Calculated properties

| crystal | system | method | remark | IP [eV] |
|---|---|---|---|---|
| ordered In$_{0.5}$Ga$_{0.5}$S | two-dimensional structure | PBEsol | doubtful | 6.25 |
| SnO | two-dimensional structure | PBEsol | - | 5.51 |
| Sb$_{2}$Te$_{3}$ | two-dimensional structure | PBEsol | - | 4.96 |
| In$_{2}$GaS$_{3}$ | two-dimensional structure | PBE | - | 6.20 |
| ordered Al$_{0.625}$Ga$_{0.375}$Te$_{0.5}$Se$_{0.5}$ | two-dimensional structure, under an in-plane biaxial strain of +1.6% | PBE | doubtful | 5.24 |
| MoSe2 | sheet, on the lattice of MoS2 | PBEsol | - | 5.19 |
| MoSSe | sheet | HSE06@PBE | doubtful | 6.15 |
| Bi$_{2}$Te$_{2}$Se | two-dimensional structure, under an in-plane biaxial strain of +2% | WC | doubtful | 6.26 |